a-SiO2 (4.1 F/nm²), surface O atom (bonded to Si, and to C of the adsorbate; 2.1 Å below the adsorbate-free surface's top heavy atom) beside reacted butanal (inserted into a surface Si-O bond), at a coverage of 0.69/nm² by HSE06 ΔSCF on r²SCAN+rVV10 geometries (remark: its lab check passed, but had no case like this; one small patch, and a learned potential made the glass; the surface is metastable, as it has a lower form; other products may be lower) => O 1s core-level binding energy (CLBE, from the surface's pre-adsorption vacuum level, aligned to one measured peak) 538.39 eV, O 1s relative binding energy (substrate line set to zero) -0.41 eV